First-principles data

At the HSE06@PBE level, the (001) surface of GeSiO4 (space group C2, no. 5) (slab thickness = 19.0 Å) shows a calculated direct gap Eg,dir of 4.735 eV.